According to LDA, wurtzite ZnO with Al on 4.17% of the cation sites and compensating vacancies on 2.08% of the cation sites (stress-free, one quasi-random Zn45Al2O48 cell, single domain) (remark: not checked against measurements) has an elastic tensor component C11 of 210 GPa, an elastic tensor component C12 of 129 GPa, an elastic tensor component C13 of 114 GPa, an elastic tensor component C33 of 223 GPa and an elastic tensor component C44 of 37 GPa. According to LDA, wurtzite-structure Zn0.67Mg0.33O with 8.33% cation-site occupancy by gallium and 4.17% charge-compensating metal-site vacancies (stress-free, one quasi-random Zn26Mg16Ga4O48 cell, single domain) (remark: not checked against measurements) has an elastic tensor component C11 of 199 GPa, an elastic tensor component C12 of 117 GPa, an elastic tensor component C13 of 104 GPa, an elastic tensor component C33 of 150 GPa and an elastic tensor component C44 of 40 GPa. At the r²SCAN level, Hf0.75Zr0.25O2:Mg (Pca2₁, 3.12% cation-site substitution, 1.56% of O sites vacant for charge balance) (stress-free, one quasi-random Hf23Zr8MgO63 cell, single domain, axis 1 the long one and 3 along the polarization as counted from fluorite) (remark: not checked against measurements) shows an elastic tensor component C11 of 361 GPa, an elastic tensor component C22 of 395 GPa, an elastic tensor component C33 of 397 GPa, an elastic tensor component C23 of 128 GPa, an elastic tensor component C13 of 106 GPa and an elastic tensor component C12 of 137 GPa. According to PBEsol, Pca2₁ ZrO2 with 6.25% V on cation sites and 3.12% N on anion sites (stress-free, one quasi-random Zr30V2O62N2 cell, single domain, axis 1 the long one and 3 along the polarization as counted from fluorite) (remark: not checked against measurements) has an elastic tensor component C11 of 306 GPa, an elastic tensor component C22 of 353 GPa, an elastic tensor component C33 of 352 GPa, an elastic tensor component C23 of 119 GPa, an elastic tensor component C13 of 94 GPa and an elastic tensor component C12 of 118 GPa. According to PBEsol, wurtzite ZnO co-doped with Na (8.33% of cation sites) and Sc (8.33% of cation sites) (stress-free, one quasi-random Zn40Na4Sc4O48 cell, single domain) (remark: not checked against measurements) has an elastic tensor component C11 of 181 GPa, an elastic tensor component C12 of 113 GPa, an elastic tensor component C13 of 98 GPa, an elastic tensor component C33 of 164 GPa and an elastic tensor component C44 of 34 GPa. At the PBEsol level, HfO2:Lu (Pca2₁, 6.25% cation-site substitution, 1.56% of O sites vacant for charge balance) ((111) film at -2% biaxial strain, one quasi-random Hf30Lu2O63 cell, single domain, axis 1 the long one and 3 along the polarization as counted from fluorite) (remark: not checked against measurements) shows an elastic tensor component C11 of 416 GPa, an elastic tensor component C22 of 398 GPa, an elastic tensor component C33 of 391 GPa, an elastic tensor component C23 of 141 GPa, an elastic tensor component C13 of 142 GPa and an elastic tensor component C12 of 178 GPa. According to PBEsol, titanium-doped Hf0.5Zr0.5O2 in the polar Pca2_1 phase, Ti on 12.5% of cation sites ((111) film at -2% biaxial strain, one quasi-random Hf14Zr14Ti4O64 cell, single domain, axis 1 the long one and 3 along the polarization as counted from fluorite) (remark: not checked against measurements) has an elastic tensor component C11 of 402 GPa, an elastic tensor component C22 of 393 GPa, an elastic tensor component C33 of 371 GPa, an elastic tensor component C23 of 131 GPa, an elastic tensor component C13 of 123 GPa and an elastic tensor component C12 of 165 GPa. At the HSE06 level, wurtzite-structure GaN with 25% of its cation sites occupied by Cr (stress-free, one quasi-random Ga36Cr12N48 cell, single domain) (remark: not checked against measurements; an electronic state is unsure) shows an elastic tensor component C11 of 271 GPa, an elastic tensor component C12 of 195 GPa, an elastic tensor component C13 of 120 GPa, an elastic tensor component C33 of 301 GPa and an elastic tensor component C44 of 79 GPa. According to PBEsol, Gd,Si-codoped polar orthorhombic (Pca2_1) Hf0.5Zr0.5O2 with Gd on 12.5% and Si on 6.25% of the cation sites and compensating vacancies on 3.12% of the O sites (stress-free, one quasi-random Hf13Zr13Gd4Si2O62 cell, single domain, axis 1 the long one and 3 along the polarization as counted from fluorite) (remark: not checked against measurements; a more distorted form of the stress-free polar phase is lower) has an elastic tensor component C11 of 302 GPa, an elastic tensor component C22 of 344 GPa, an elastic tensor component C33 of 331 GPa, an elastic tensor component C23 of 115 GPa, an elastic tensor component C13 of 100 GPa and an elastic tensor component C12 of 120 GPa. According to LDA, wurtzite-structure ZnO with 8.33% cation-site occupancy by scandium and 4.17% charge-compensating metal-site vacancies (stress-free, one quasi-random Zn42Sc4O48 cell, single domain) (remark: not checked against measurements) has an elastic tensor component C11 of 194 GPa, an elastic tensor component C12 of 124 GPa, an elastic tensor component C13 of 105 GPa, an elastic tensor component C33 of 171 GPa and an elastic tensor component C44 of 37 GPa. At the r²SCAN level, polar orthorhombic (Pca21) ZrO2 with Mg on 3.12% of the cation sites, compensating vacancies on 1.56% of the O sites and uncompensated vacancies on 1.56% of the O sites (stress-free, one quasi-random Zr31MgO62 cell, single domain, axis 1 the long one and 3 along the polarization as counted from fluorite) (remark: not checked against measurements) shows an elastic tensor component C11 of 333 GPa, an elastic tensor component C22 of 367 GPa, an elastic tensor component C33 of 367 GPa, an elastic tensor component C23 of 122 GPa, an elastic tensor component C13 of 100 GPa and an elastic tensor component C12 of 129 GPa. According to HSE06, wurtzite GaN with Fe on 4.17% of the cation sites (stress-free, one quasi-random Ga46Fe2N48 cell, single domain) (remark: not checked against measurements) has an elastic tensor component C11 of 362 GPa, an elastic tensor component C12 of 134 GPa, an elastic tensor component C13 of 100 GPa, an elastic tensor component C33 of 394 GPa and an elastic tensor component C44 of 98 GPa. At the HSE06 level, wurtzite GaN co-doped with Be (4.17% of cation sites) and Zr (4.17% of cation sites) (stress-free, one quasi-random Ga44Be2Zr2N48 cell, single domain) (remark: not checked against measurements) shows an elastic tensor component C11 of 351 GPa, an elastic tensor component C12 of 133 GPa, an elastic tensor component C13 of 103 GPa, an elastic tensor component C33 of 375 GPa and an elastic tensor component C44 of 96 GPa.